First-principles data

Within r2SCAN+rVV10, tetragonal CuNdLi₂OSe₂ (space group P4/nmm) (remark: 4f moments left out) is found to have a magnetic moment of 0.00 μB/atom.

NbNi2Pd (space group P21/m) was studied in DFT (r2SCAN), where its magnetic moment equals 0.00 μB/atom.

Within r2SCAN+rVV10, trigonal C₈H (space group P-3m1) is found to have a magnetic moment of 0.00 μB/atom.

β-K2SO4-type dirubidium molybdate was studied in DFT (PBEsol), where its magnetic moment equals 0.00 μB/atom.

Bi4TiS8 (space group F-43m) was studied in DFT (r2SCAN), where its magnetic moment equals 0.00 μB/atom.

tetragonal VNbO₅ (space group P4/n) was studied in DFT (r2SCAN), where its magnetic moment equals 0.00 μB/atom.

Within DFT (PBEsol), hexagonal Ti₅GeSb₃ (space group P6₃/mcm) is found to have a magnetic moment of 0.00 μB/atom.

Within HSEsol, triclinic Cd₈Ag₁₅Ge₈BCSe₃₁ (space group P1) is found to have a magnetic moment of 0.00 μB/atom.

LaAcO2(O2) (space group C2/m) was studied in r2SCAN+rVV10, where its magnetic moment equals 0.00 μB/atom.

Within DFT (r2SCAN), tetragonal GaZnKP₂ (space group I-4m2) is found to have a magnetic moment of 0.00 μB/atom.

triclinic Ti₃B₈O₆N₈ (space group P-1) was studied in DFT (r2SCAN), where its magnetic moment equals 0.00 μB/atom.

Sc3PtCuAgSn2Sb (space group P3m1) was studied in DFT (r2SCAN), where its magnetic moment equals 0.00 μB/atom.

CaNdNi4P4 (space group P4/mmm) was studied in DFT (r2SCAN) (remark: 4f moments left out), where its magnetic moment equals 0.00 μB/atom.

AlNb₂C MAX phase (space group P6₃/mmc) was studied in DFT (r2SCAN), where its magnetic moment equals 0.00 μB/atom.

cubic In₂Pd (space group Im-3m) was studied in DFT (r2SCAN), where its magnetic moment equals 0.00 μB/atom.

monoclinic MoY₂O₆ was studied in r2SCAN+U, where its magnetic moment equals 0.00 μB/atom.

triclinic C₆H₈O₂N₂S (space group P-1) was studied in r2SCAN+rVV10, where its magnetic moment equals 0.00 μB/atom.

Within DFT (r2SCAN), orthorhombic AlFe₂W₈ (space group Cmmm) (remark: the magnetic order is undecided) is found to have a magnetic moment of 0.00 μB/atom.

Within DFT (r2SCAN), rhombohedral Zr₂NiTe₂ (space group R-3m) (remark: the magnetic order is undecided) is found to have a magnetic moment of 0.14 μB/atom.

Within r2SCAN+rVV10, rhombohedral Pb₃Te₄ (space group R-3m) is found to have a magnetic moment of 0.00 μB/atom.

trigonal Sc₉B₆N₄H₄ (space group P3m1) was studied in DFT (r2SCAN), where its magnetic moment equals 0.00 μB/atom.

Within DFT (r2SCAN), tetragonal ordered Mg₀.₇Cd₀.₃O (space group P4/mmm) is found to have a magnetic moment of 0.00 μB/atom.

Within r2SCAN+rVV10, tetragonal NaSiBO₄ (space group I-4) is found to have a magnetic moment of 0.00 μB/atom.

Within DFT (r2SCAN), rhombohedral ordered In₁.₅Al₀.₅S₃ (space group R3) is found to have a magnetic moment of 0.00 μB/atom.